First-principles data

A vacancy of O in HfO2 (space group Pca21) (in its lowest form at each charge) was studied in DFT-HSE06 (remark: its two charges lie on unlike sites or axes; not checked against measurements), where its transition level above valence band (+1/0) equals 3.88 eV, its pressure coefficient of the transition level's height above the valence band (+1/0) equals -7 meV/GPa and its pressure coefficient of the transition level's depth below the conduction band (+1/0) equals 16 meV/GPa.
Os on Zr's site in monoclinic ZrO2 (space group P21/c) (net spin 1 μB at charge -1 and 0 μB at charge -2) was studied in DFT-HSE06, where its transition level above valence band (-1/-2) equals 4.41 eV and its transition level below conduction band (-1/-2) equals 0.88 eV.
Within DD-r²SCAN, a N-for-O substitution (N_{O}) in α-Al2O3 (most favourable atomic arrangement for each defect charge) (remark: not checked against measurements) is found to have a transition level above valence band (0/-1) of 4.16 eV, a pressure coefficient of the transition level's height above the valence band (0/-1) of 5 meV/GPa and a pressure coefficient of the transition level's depth below the conduction band (0/-1) of 45 meV/GPa.
an extra Tl atom in organosilicate glass (SiCOH) with two methyl groups to three Si (mean over cells' lowest sites) was studied in PBEsol on r²SCAN geometries (remark: not checked against measurements; the glass is a bond-switching model), where its transition level above valence band (+1/0) equals 4.44 eV.
Within DFT-HSE06, Mo/2H-MoS2 (adatom on a free-standing monolayer, ε_xx = ε_yy = +4%) (remark: depends on the cell's size; the same atoms are lower as another defect; a charge is only barely stable; such values missed their lab check) is found to have a transition level above valence band (0/-1) of 1.25 eV, a transition level below conduction band (0/-1) of 0.03 eV and a transition level relative to the vacuum level (0/-1) of -4.90 eV.
Zr on Ga's site in zinc-blende GaAs (space group F-43m) was studied in DD-RSH-CAM (remark: spin-orbit coupling matters here, and is left out; less sure for a partly filled d or f shell; this method missed its lab check), where its transition level above valence band (+1/0) equals 1.10 eV and its transition level below conduction band (+1/0) equals 0.48 eV.
Within r²SCAN+rVV10, free-standing hexagonal BN monolayer with one N atom replaced by OH (remark: such values missed their lab check) is found to have a transition level above valence band (+2/0) of -0.66 eV and a transition level relative to the vacuum level (+2/0) of -6.70 eV.
Within DFT-r2SCAN, the N vacancy (V_{N}) in β-Si3N4 (space group P6_3/m) (most favourable atomic arrangement for each defect charge) (remark: its two charges lie on unlike sites or axes; not checked against measurements) is found to have a transition level above valence band (0/-1) of 2.46 eV, a pressure coefficient of the transition level's height above the valence band (0/-1) of -4 meV/GPa and a pressure coefficient of the transition level's depth below the conduction band (0/-1) of 19 meV/GPa.